Computed values

With r2SCAN+D4, we obtain for orthorhombic TaIBr3 (Immm) a density of 5.70 g/cm³ and an energy above competing phases of 7 meV/atom.
With r2SCAN+rVV10, we obtain for cubic Cs2ThI6 (Fm-3m) a net moment of 0.00 μB per atom.
With r2SCAN, we obtain for hexagonal NaGeAs (P63mc) a net moment of 0.00 μB per atom.
Calculations on orthorhombic LiGe2N3 (Imm2) with r2SCAN+rVV10 with independent particles and HSE06's gap, at long wavelengths yield a long-wave birefringence by independent particles of 0.016 and a long-wave refractive index by independent particles of 2.15.
With r2SCAN+rVV10, we obtain for monoclinic Cd2ZrF8·6H2O (C2/c) a net moment of 0.00 μB per atom.
With r2SCAN, we obtain for orthorhombic TlSn4SbO12 (P21212) an energy of formation of -1.62 eV per atom.
Calculations on Ba2CaCl6 (P-62m) with HSE06 yield a calculated band gap of 5.42 eV.
With r2SCAN, we obtain for triclinic NaSbBr3F (P-1) a volume of 28.1 Å³ per atom.
Calculations on TiRe2Al (Fm-3m) with r2SCAN yield a density of 12.76 g/cm³, a cohesive energy of 6.05 eV/atom and a states at Fermi level of 1.181 per eV per atom.
Calculations on cubic HgUO3 (Pm-3m) with r2SCAN+D4 yield a net moment of 0.06 μB per atom.
Calculations on SrBe2As2 (P-3m1) with r2SCAN+rVV10 yield a density of 4.48 g/cm³, an energy above competing phases of 17 meV/atom and a cohesive energy of 3.90 eV/atom.
Calculations on Li5ScCl8 (Cmmm) with r2SCAN yield a net moment of 0.00 μB per atom.
Calculations on tetragonal ordered NaIn0.5Al0.5Te2 (I-42m) with G0W0 with spin-orbit coupling yield a calculated band gap of 2.03 eV.
With r2SCAN+rVV10 with independent particles and HSE06's gap, at 589 nm, we obtain for tetragonal RbTaO2Cl2 (P4/mmm) (gap: HSE06, wavelength: 589, thickness: 500) a refractive index at 589 nm, if that lies below the direct gap of 1.96 and a birefringence at 589 nm, if that lies below the direct gap of 0.112.
With r2SCAN+rVV10, we obtain for hexagonal ordered Cs2Ni3Sb1.5As1.5 (P-6m2) a spin polarisation of the current, negative for the minority spin of 0.0 %, a root-mean-square Fermi velocity of 3.31 10⁵ m/s, a lowest plasma frequency of any direction of 0.63 eV, a resistivity times mean free path of 31.2 10⁻¹⁶ Ω m², a resistivity times mean free path, along the best axis of 11.1 10⁻¹⁶ Ω m² and a resistivity times mean free path, along the worst axis of 325.7 10⁻¹⁶ Ω m².
With r2SCAN+rVV10, we obtain for tetragonal KAlPo2 (I4/mcm) a density of 5.90 g/cm³, an energy above competing phases of -74 meV/atom and a cohesive energy of 3.11 eV/atom.